r2SCAN on r2SCAN+rVV10 cells predicts that amorphous Ga2O3 (a-Ga2O3) (remark: a learned potential made the glass) has a static dielectric constant of 11.27 and an electronic dielectric constant of 3.47.